- In$_2$GaN$_3$ (100) surface (#36), 5.2 Å thick film: LDA ionization energy 5.22 eV
- titanium dioxide(B) (#12), (100)-oriented surface, 5.8 Å thick film: BLYP ionization energy 7.56 eV; vs experimental value: TiO2 (anatase, I41/amd): ionisation energy 7.3 eV (valence band maximum relative to vacuum)
- SnPtSe$_4$ (#10), nanosheet, number of layers: 1: rVV10 calculated smallest direct gap 1.095 eV
- 2H-copper indium oxide (11$\bar{2}$0) surface, 6.6 Å thick film: r2SCAN+D3(BJ) ionization energy 4.72 eV
- Si4Ge3C (P-43m), neutral Ge-on-C antisite, 64-atom cell, from the pure elements: PET-OMat-S (machine-learned potential) formation energy -1.41 eV
- Pb$_2$ZrHfO$_6$ (#99): HSE06 calculated band gap 3.24 eV
- Bi2Sb2As3Br3 (Cm), sheet, 1 layer: PBE+D3(BJ) (remark: doubtful) electron affinity 5.19 eV
- SiO$_2$ (silica), (100) slab, thickness ≈ 13 Å, S substituted for the outermost O: HSE06@PBE calculated band gap 1.64 eV
- Cd3SeS2 (Cmc21), (110) surface, 6.3 Å film: Stillinger-Weber (force field) surface energy 0.86 J/m²
- ZrPCl (P3m1), O substituting for Cl, under +2.4% of biaxial strain in the (0001) plane, 1 in 9: PBE+D3(BJ) largest spin moment on one atom 0.089 μB
- ordered W$_{0.25}$Mo$_{0.75}$S$_2$ (#25), neutral tungsten on the molybdenum site (site 2 of 3), 24 atoms/cell: vdW-DF-cx calculated widest gap near the Fermi level 0.865 eV, calculated gap between filled and empty levels 0.865 eV
- CoNiSi$_2$ (100) surface (#31), 4.7 Å thick film: PET-OMat-S (machine-learned potential) surface energy 1.88 J/m²
- BAs (boron arsenide) (#187), nanosheet, number of layers: 1: LDA ionization energy 5.02 eV
- CsRbPtI$_6$ (#216): LDA formation energy -1.18 eV per atom
- WSSe (Cm), sheet, 3 layers: LDA (remark: doubtful) electron affinity 4.23 eV
- BiSb$_3$S$_2$Te$_4$ (010) surface (#8), 4.2 Å thick film: LDA electron affinity 3.86 eV